Calculated properties

r²SCAN+rVV10 run on trigonal As2Ca4Te3Zn2 [#164] finished: ρ = 4.69 g/cc, signed distance to the hull of all other phases (positive above) = 29 meV per atom, cohesion energy = 3.74 eV/atom
DFT-r2SCAN run on Mg3Pd2Te [I4/mmm] finished: ρ = 5.44 g/cc, signed distance to the hull of all other phases (positive above) = 151 meV per atom, cohesion energy = 3.28 eV/atom, D(E_F) = 0.47 per eV per atom
r²SCAN+rVV10 run on rhombohedral BiNaSe2 [#166] finished: ρ = 6.13 g/cc, signed distance to the hull of all other phases (positive above) = -77 meV per atom, cohesion energy = 3.13 eV/atom; vs experiment: BiNaSe2 (NaCl type, disordered cations, Fm-3m): density 6.4 g/cm³ (powder, pycnometer)
DFT-r2SCAN run on tetragonal Ge2NaNi2 [#139] finished: ρ = 6.01 g/cc, signed distance to the hull of all other phases (positive above) = 39 meV per atom, cohesion energy = 3.85 eV/atom, D(E_F) = 0.58 per eV per atom
DFT-r2SCAN run on Li2AgCdC8 [P-6m2] finished: ρ = 3.72 g/cc, cohesion energy = 5.65 eV/atom, D(E_F) = 0.257 per eV per atom
DFT-r2SCAN run on TcSi2CN3 [Pnma] finished: ρ = 4.72 g/cc, cohesion energy = 6.04 eV/atom
DFT-PBEsol run on Hf10Ta6C15 [Im-3m] finished: ρ = 13.58 g/cc, signed distance to the hull of all other phases (positive above) = 8 meV per atom, D(E_F) = 0.21 per eV per atom
DFT-r2SCAN run on tetragonal SSeZn2 [#115] finished: ρ = 4.76 g/cc, signed distance to the hull of all other phases (positive above) = 10 meV per atom, cohesion energy = 3.01 eV/atom